First-principles data

With PBEsol, we obtain for a sheet of HfSnTeS3 (remark: doubtful: differences from other cells or methods may come from unequal k-meshes, smearings or other settings) an average in-plane Young's modulus of the sheet of 55.33 N/m.